Calculated properties

According to DFT-r2SCAN, the (111) surface of ZrNiBC (space group P4/nmm) (no spin) has an E_vac − EF of 4.13 eV.
According to DFT-r2SCAN, the Mo2CuAl5(112) surface (space group P4/mmm, No. 123) has an E_vac − EF of 4.49 eV.
According to DFT-r2SCAN, the RuPdAl2(103) surface (space group P4/mmm, No. 123) has an E_vac − EF of 4.49 eV.
According to DFT-r2SCAN, the TiRhGe(110) surface (space group Ima2, No. 46) has an E_vac − EF of 4.07 eV.